Simulation summary

Formula & System & Theory & Remark & Nearest-neighbour distance from the molecule's H to surface Si [Å] & Precursor Ta height relative to the top of the undisturbed layer (highest heavy atom) [Å] & sum of the Bader net atomic charges over the adsorbed molecule [e] \\
\hline
methylated amorphous SiO2 (a model of SiOCH), with 2.8 Si-CH3 and 1.4 OH per nm² & pentakis(dimethylamido)tantalum adsorbed on a full inhibitor layer of (dimethylamino)trimethylsilane (bound by SiMe3(NMe2) + H* → SiC3H9* + C2H7N; 0.7 per nm²), 1.45 nm² cell & r2SCAN+rVV10 & one patch of a glass that a learned potential made; the slab may have a lower form & 2.78 & 0.4 & 0.02 \\